First-principles data

Calculations on Pt3Sn(111)/β-NaFeO2-type LiGaO2(010) with r²SCAN+rVV10 (remark: this method failed a lab check: a work of adhesion's change between two substrates) yield a work of separation W_sep of 1.52 J m-2, a metal–substrate work of adhesion Wa (not exceeding 2σ_metal) of 1.52 J m-2 and an equilibrium wetting angle θeq of 96 degrees.
Calculations on P-4m2 CdZnTe2(112) [zincblende (110)] on I-42d CdSnAs2(110), fit 2 with r²SCAN+rVV10 yield an ideal work of separation of 1.01 J m-2, a d_min across the interface of 2.41 angstrom and a potential energy step across the interfacial dipole layer of 0.02 eV.